Calculated properties

DD-RSH-CAM predicts that barium monotelluride (P6$_3$/mmc) has a calculated band gap of 2.36 eV. HISS gives AlGeS2 (R-3m) (on the lattice of AlSnS2) a calculated band gap of 0.00 eV.